InYAl2N4 (P-42m); SevenNet-0 (machine-learned potential); lowest q = 0 optical phonon frequency ν_opt (minus sign if imaginary): 134.8 cm⁻¹
Cu2CN2 (I4/mmm), -1.5% equibiaxial strain in (100); vdW-DF-cx; lowest q = 0 optical phonon frequency ν_opt (minus sign if imaginary): 61.48 cm⁻¹
B2 RuAl (Pm-3m), -1.5% [001] uniaxial strain; PET-OMAD-S (machine-learned potential); lowest q = 0 optical phonon frequency ν_opt (minus sign if imaginary): 317.2 cm⁻¹
TiWN2 (P-6m2), at 4 GPa; GGA-PBEsol; lowest q = 0 optical phonon frequency ν_opt (minus sign if imaginary): 169.3 cm⁻¹
ScY2AlN4 (P-42m); SevenNet-l3i5+D3(BJ) (machine-learned potential); lowest q = 0 optical phonon frequency ν_opt (minus sign if imaginary): 125.3 cm⁻¹
ScVW (Imma); PET-OMat-S (machine-learned potential); lowest q = 0 optical phonon frequency ν_opt (minus sign if imaginary): 72.24 cm⁻¹
CaMg2As2 (P-3m1), +1.6% biaxial strain in the (0001) plane; r²SCAN; lowest q = 0 optical phonon frequency ν_opt (minus sign if imaginary): 111.8 cm⁻¹
HfSSe (P3m1), +3% biaxial (0001) strain at constant perpendicular cell length; PBE+D3(BJ); lowest q = 0 optical phonon frequency ν_opt (minus sign if imaginary): 107.4 cm⁻¹
NaAuCl2 (P3m1); GGA-PBE; lowest q = 0 optical phonon frequency ν_opt (minus sign if imaginary): -44.71 cm⁻¹
HfSiC2 (R3m), using the TiSiC2 cell parameters; GGA-PBE; lowest q = 0 optical phonon frequency ν_opt (minus sign if imaginary): 103.5 cm⁻¹
Ga4P2AsSb (Cm); GFN1-xTB (tight binding); lowest q = 0 optical phonon frequency ν_opt (minus sign if imaginary): 35.41 cm⁻¹
PbBe3O4 (P-62c); MACE-MPA-0 (machine-learned potential); lowest q = 0 optical phonon frequency ν_opt (minus sign if imaginary): 33.41 cm⁻¹
NbP (I41md), +1% biaxial (001) strain at constant perpendicular cell length; MACE-MPA-0 (machine-learned potential); lowest q = 0 optical phonon frequency ν_opt (minus sign if imaginary): 131.2 cm⁻¹
PdCuCo4 (P4/mmm); MACE-MPA-0 (machine-learned potential); lowest q = 0 optical phonon frequency ν_opt (minus sign if imaginary): -115.4 cm⁻¹
ThB6 (Pm-3m), +1.6% biaxial (001) strain at constant perpendicular cell length; MACE-MPA-0 (machine-learned potential); lowest q = 0 optical phonon frequency ν_opt (minus sign if imaginary): 68.74 cm⁻¹
Ba2CaTi3O9 (Cmm2); MACE-MPA-0 (machine-learned potential); lowest q = 0 optical phonon frequency ν_opt (minus sign if imaginary): 83.55 cm⁻¹
BaS2 (C2/c); GGA-PBEsol; lowest q = 0 optical phonon frequency ν_opt (minus sign if imaginary): 67.99 cm⁻¹; average ε∞: 5.516; n∞ (orientational average): 2.349
ordered Si0.5Ge0.25Sn0.25 (Pmm2), under +3% shear between [100] and [001]; GFN1-xTB (tight binding); lowest q = 0 optical phonon frequency ν_opt (minus sign if imaginary): 57.48 cm⁻¹
LaScSi (I4/mmm); PET-OMAD-S (machine-learned potential); lowest q = 0 optical phonon frequency ν_opt (minus sign if imaginary): 92.26 cm⁻¹
omega-phase Ti; r²SCAN; lowest q = 0 optical phonon frequency ν_opt (minus sign if imaginary): 153.7 cm⁻¹
trigonal Te (P3121), +1.5% biaxial (11-20) strain at constant perpendicular cell length; PBE+D3(BJ); lowest q = 0 optical phonon frequency ν_opt (minus sign if imaginary): 77.68 cm⁻¹
Ga2AsBi (P-4m2), -2.25% biaxial strain in the (110) plane; SevenNet-0 (machine-learned potential); lowest q = 0 optical phonon frequency ν_opt (minus sign if imaginary): 59.35 cm⁻¹
GeSi5C6 (P3m1), -4.5% equibiaxial strain in (0001); GGA-PBE; lowest q = 0 optical phonon frequency ν_opt (minus sign if imaginary): 114.9 cm⁻¹
ZrGe2SiS8 (C2/m); SevenNet-0 (machine-learned potential) (remark: doubtful: it relaxed to a cell whose proportions differ from the given one's by over 8%); lowest q = 0 optical phonon frequency ν_opt (minus sign if imaginary): -158.7 cm⁻¹
LiSrGaP2 (I-4m2), +2% [110] uniaxial strain; SevenNet-l3i5 (machine-learned potential); lowest q = 0 optical phonon frequency ν_opt (minus sign if imaginary): 30.72 cm⁻¹
MoSTe, sheet, +1.5% biaxial strain in its plane; Stillinger-Weber (force field); lowest q = 0 optical phonon frequency ν_opt (minus sign if imaginary): 157.1 cm⁻¹
In3GaSe3S (P3m1), at 4 GPa; PBE+D3(BJ); lowest q = 0 optical phonon frequency ν_opt (minus sign if imaginary): 31.02 cm⁻¹
YSeH (P-6m2), -2.4% [11-20] uniaxial strain; PET-OMAD-S+D3(BJ) (machine-learned potential); lowest q = 0 optical phonon frequency ν_opt (minus sign if imaginary): 208.3 cm⁻¹
CdZnSe2 (P-4m2); r²SCAN; lowest q = 0 optical phonon frequency ν_opt (minus sign if imaginary): 53.61 cm⁻¹
ordered Ga0.25In0.75N (P-43m); GGA-PBE; lowest q = 0 optical phonon frequency ν_opt (minus sign if imaginary): 117.9 cm⁻¹
Ti2ZnSn (Pmmm), at 6 GPa; GGA-PBE; lowest q = 0 optical phonon frequency ν_opt (minus sign if imaginary): 116.4 cm⁻¹
W3Ru2Al3 (Pmm2); PET-OMat-S (machine-learned potential); lowest q = 0 optical phonon frequency ν_opt (minus sign if imaginary): -85.58 cm⁻¹